DFT results

* HfO2 in Pca2_1, no. 29, missing hafnium atom, charge -1, spin 1/2, about C1 symmetry, nucleus: Hf with 7 O at 2.08 to 2.29 Å, 2.97 Å from the atom with the most spin: DD-PBE0 on HSE06 geometries (remark: the state is in doubt; the electron may be partly the host's own; the isotropic part lacks core polarization) ¹⁷⁷Hf Fermi contact hyperfine interaction 26.6 MHz, axial part (A∥ − A_iso)/2 of the ¹⁷⁷Hf hyperfine tensor 3.92 MHz
* clean Ru(0001) surface, reaction HfCp(NMe2)3 → C11H22HfN3* + H* (by C-H scission; HfCp(NMe2)3 = (cyclopentadienyl)tris(dimethylamido)hafnium) at a full inhibitor layer of benzenethiol (bound by PhSH → C6H5* + S* + ½ H2; 1.9 per nm²), surface cell area 1.57 nm²: optB88-vdW//r2SCAN+rVV10 (remark: not checked against measurements; the inhibitors move aside, over an unknown barrier) energy of the transition state with respect to the separated reactants 0.61 eV, energy barrier with respect to the adsorbed state 1.68 eV, inhibitor-induced shift in transition-state energy (inhibited minus uninhibited surface, each at its best site) 2.78 eV
* Pd2Si in P-62m, free-standing 1.12 nm thick (10-10) film, 14 atomic layers, both faces Pd-terminated and cut 0.34 Å above the next Si layer, 300 K, current along [0001], by projection on atomic spheres: r²SCAN proportion of the total ballistic conductance G_bal in atomic plane 7 from the top (a plane of palladium) 6.4 %
* NiAl3 in Pnma, no. 62, missing aluminum atom, crystallographic Al site with multiplicity 4 and Wyckoff letter c: r2SCAN + dilute-defect thermodynamics (remark: not checked against measurements) effective defect formation energy in the stoichiometric compound at low temperature 1.50 eV
* an extra Rh atom in amorphous Ru50Ta50, relaxed from the largest voids, mean over sites: r²SCAN (remark: a learned potential made the glass) electrons lost by Rh at the lowest-barrier hop's transition state (Bader analysis) -0.92 e, Bader volume of Rh at the saddle point of the lowest-barrier hop 17.8 Å^3, magnetic moment on Rh at the transition state for the lowest-energy-barrier hop 0.0 μ_B, Rh nearest-neighbor distance in the transition state of the easiest hop 2.43 Å
* CH3C(O)CHC(CH2)O/Cu(111) adsorption system: RPBE//rev-vdW-DF2 (remark: the same calculation in rev-vdW-DF2 missed its lab check) E_f [CH4(g)/H2O(g)/H2(g) reference] 8.07 eV
* CF2 adsorbed on amorphous SiO2 with 4.1 Si-CH3 per nm², coverage 0.69 per nm², intact: HSE06-D3//r2SCAN+rVV10 (remark: not checked against measurements; one small patch, and a learned potential made the glass; at best metastable, as a reacted form is lower in r2SCAN+rVV10) adsorption energy (negative if bound) -0.28 eV
* Al2O3(0001) (α phase, clean surface), ordered monolayer of the amine C4H11N (R-NH2 → RNH2*, R = butyl), grafting density 5.11 molecules/nm², 1 per simulation cell: optB88-vdW on rev-vdW-DF2 geometries (remark: not checked against measurements) SAM formation energy per molecule vs the unfunctionalized surface and gas-phase precursor (negative if exothermic) -1.94 eV
* Al in Fm-3m, Ti on Al's site at the 1/2⟨110⟩ edge dislocation, Burgers vector 1/2⟨110⟩, line along ⟨112⟩, glide plane (111), one defect per 9.8 Å of line: GGA-PBEsol Ti nearest-neighbour distance in bulk 2.81 Å, Löwdin partial charge of Ti in bulk material 0.49 e
* the reaction SiBr3I* → SiBr2I* + Br* on Si-terminated tetragonal WSi2(112): harmonic transition-state theory on optB88-vdW//rev-vdW-DF2 (remark: the same calculation in rev-vdW-DF2 missed its lab check on barriers; an adsorbate has partly split; the barrier may be far too high, as the path may not begin at the reactant's lowest pose; the saddle is mainly another motion than the bond's breaking) base-10 logarithm of the forward reaction rate constant in s⁻¹ at 200 °C 5.1, base-10 logarithm of the forward reaction rate constant in s⁻¹ at 300 °C 6.3, base-10 logarithm of the forward reaction rate constant in s⁻¹ at 400 °C 7.3
* Zr in P6_3/mmc, no. 194, silicon diffusion via vacancies, Zr-site substitutional–vacancy pair, vacancy also on the Zr site: r²SCAN (remark: not checked against measurements) migration barrier within the (001) plane 1.26 eV, upper-bound activation energy for migration in three dimensions 1.37 eV, highest saddle-point energy for solute jumps, relative to the most stable solute–vacancy pair 1.26 eV, vacancy–solute binding energy, positive for attraction 0.17 eV
* gas-phase dissociative ionization e⁻ + Zn(NEt2) → Zn⁺ + NEt2 + 2 e⁻: CCSD(T)//ωB97X-D3(BJ) (remark: not checked against measurements) 0 K thermochemical threshold energy 10.02 eV
* VSi2 in P6_222, no. 180, randomly placed V atoms on Si sites, 5.8 defects per 100 lattice sites, i.e. 9% of the Si sublattice: LDA on PBEsol geometries N(E_F) 0.56 states/(eV atom)
* the reaction Si(CH3)2(OH)* → Si(CH3)(OH)* + CH3* on W(110): rev-vdW-DF2 (remark: not checked against measurements) surface reaction energy ΔE, each adsorbate in its own cell -0.41 eV
* the reaction C2H2* → 2 CH* on Ir(111) precovered with 15.5 Zn per nm², 1.03 nm² cell: RPBE//rev-vdW-DF2 (remark: the saddle has no imaginary mode on a rigid slab; the clean surface's value is doubtful) transition-state energy relative to that on the clean surface, both referenced to the gas phase 3.88 eV
* a-Ga-Zn-O (cation ratio Ga:Zn = 1:1), Zn atom (neighbours O at 1.87, 1.90 and 1.91 Å; nearest metal Ga at 3.03 Å; 2.11 Å from the defect) at an O vacancy (charge +1; the missing O was bonded to 1 Ga and 3 Zn; nearest metals Ga at 1.8 Å, Zn at 2.1 Å, Zn at 2.7 Å, Ga at 2.8 Å and Zn at 3.1 Å): LAK on r2SCAN geometries (remark: a learned potential made the glass; this form is never the stable one in HSE06) s-projected atomic spin population (PAW sphere) -0.002 electrons, spin-up minus spin-down p occupancy of the atom's PAW sphere 0.005 electrons, d-orbital spin population in the atom's PAW sphere 0.011 electrons
* gaseous Ru(MeCp)2: ωB97X-D3(BJ) dipole moment 0.61 D
* otherwise H-covered Si(001)-2×1, band of the rock of CH3 bonded to Si (mixed with the wag of SiH2 bonded to C and Ge; Si-C stretch of CH3 bonded to Si; the lower in wavenumber of 2 such; one mode per cell) at the reacting site after the step SiH3CH3(g) → SiH2CH3* + H* (at the two atoms of one dimer (bare Ge and bare Ge)), 2.4 nm² cell: GGA-PBEsol (remark: not checked against measurements; the product may have lower forms; rough, from few k-points) per-cell infrared absorption intensity summed over x and y in the surface plane 22 km/mol
* Al2Au in Fm-3m, no. 225, antisite gold on the aluminum sublattice: PBEsol + defect scattering theory (remark: not checked against measurements; spin-orbit coupling would change it) Δρ_0/c in the dilute limit 4.62 μΩ cm per at.%
* the second intermediate in the aqueous cleavage of the Ge-O bond of Ge(OH)3-OGe(OH)3 (a cluster model of GeO2) by HBr, 3 further explicit waters, etchant at 1 mol/L, its parts already together, associative path; at this point: adduct: ωB97M-V/SMD//B3LYP-D4 Ge–O(leaving group) Wiberg bond index 0.42, intrinsic atomic orbital (IAO) charge on the Ge center 1.58 e, IAO-derived partial atomic charge on the O being displaced -0.79 e, Wiberg bond order of the new Ge–Br bond 0.63
* the gas-phase dissociation SnH2(NMe2) → SnH(NMe2) + H: ωB97M-V//ωB97X-D3(BJ) (remark: not checked against measurements) bond cleavage energy at 0 K 1.49 eV
* dissociation of an isolated ScOF molecule into ScF and O⁻ upon capture of a free electron: CCSD(T)//ωB97X-D3(BJ) (remark: not checked against measurements) 0 K thermochemical threshold energy 5.27 eV
* rutile (001) TiO2/ZrO2 SL, 7 and 1 cation planes in turn, stress-free, space group Pmna: DD-PBE0 on r2SCAN+rVV10 geometries (remark: not checked against measurements) calculated energy band gap 3.24 eV
* F_O in amorphous In-Ga-Zn-O (In:Ga:Zn = 3:1:1), at an O site with original bond lengths of 1.85 and 1.95 Å (Ga–O) and 2.16 Å (In–O), E_F at the CBM, relative to ½F2 and ½O2: r²SCAN (remark: a learned potential made the glass; not checked against measurements; one site in one model; in a larger cell the conduction band may take its electrons) defect formation energy E^f[X^q] for q = -1 1.07 eV
* amorphous Si3N4 (NH2: 4.3 nm⁻², NH: 4.3 nm⁻²), C atom (in C9H10O2Ru; bonded to O and Ru, and to N of the surface) of reacted RuCpEt(CO)2 (inserted into a surface Si-N bond), surface concentration Γ = 0.86 nm⁻²: r2SCAN on r2SCAN+rVV10 geometries (remark: one small patch, and a learned potential made the glass; the surface is metastable, as it has a lower form; other products may be lower) Bader charge on C in the ground state 1.10 e, Bader charge of C with the core hole (hole charge included) 0.14 e, number of electrons gained by the adsorbate on core-hole formation from Bader analysis, which overestimates the charge transfer 0.83
* MoO2Br2 + HCOOH → MoO2(HCOO)Br + HBr (gas-phase protonolysis): ωB97X-D3(BJ) internuclear separation of the reacting Mo–Br bond in the first reactant 2.38 Å, MBO(Mo–Br) for the reacting bond in the first reactant 1.03, Hirshfeld atomic charge on molybdenum in reactant 1 0.83 e, internuclear distance of the reacting H–O bond in the second reactant 0.97 Å, Mayer bond order of the reacting H-O bond in the second reactant 0.95
* an O vacancy in amorphous Ga-Zn oxide (Ga:Zn = 1:5), 150-atom sample no. 5: HSE06 + transition-state theory with r2SCAN prefactors (remark: a learned potential made the glass; not checked against measurements) activation energy of the defect diffusion coefficient, charge +2, 100–400 °C 1.48 eV, log D_0 (base 10, D_0 in cm²/s) from the Arrhenius relation D = D_0 exp(-E_a/kT), q = +2, 100 to 400 °C -1.4
* the gas-phase dissociation GaMe2Ph⁺ → GaMePh⁺ + CH3: ωB97M-V//ωB97X-D3(BJ) (remark: not checked against measurements) reaction energy for dissociation at 0 K 0.59 eV
* gaseous GaH2(OiPr), name: dihydrido(isopropoxo)gallium: ωB97M-V without VV10//ωB97X-D3(BJ) (remark: not checked against measurements) mean static electronic polarisability 10.9 Å^3
* amorphous InGaZnO4 of low density (4.75 g/cm³), Zn atom (bonded to 4 O; 3.02 Å from the defect) at an O vacancy holding two H (charge 0; as two H on metals; the missing O was bonded to 2 In and 1 Ga; nearest metals Ga at 1.7 Å, In at 2.0 Å, In at 2.4 Å, Ga at 3.3 Å and Zn at 3.8 Å): HSE06 on r2SCAN geometries (remark: such values missed their lab check; a learned potential made the glass) electric quadrupole interaction constant C_Q(⁶⁷Zn) 31.6 MHz
* N2H4(a) → NH2NH(a) + H(a) on the Mo(110) surface with a preadsorbed oxygen density of 10.7 atoms/nm², supercell area of 1.12 nm²: harmonic transition-state theory on rev-vdW-DF2 (remark: this method missed its lab check on clean surfaces' barriers; the layer has a lower arrangement that the search missed; the barrier may be too high, as the path starts above the reactants' lowest state; any barrier to entering the layer is left out) log10(reaction probability per collision from the gas) at 300 °C, site blocking by the layer ignored 0.0
* hydroxylated (111) surface of MgO with a bridging OH coverage of 13.1 nm⁻², C atom (in C2F3O2; bonded to 3 F and C) of the adsorbed product of the step OH* + CF3COOH → O2CCF3* + H2O, surface concentration Γ = 1.09 nm⁻²: r2SCAN on r2SCAN+rVV10 geometries (remark: the product may have lower forms) Bader charge on C in the ground state 1.81 e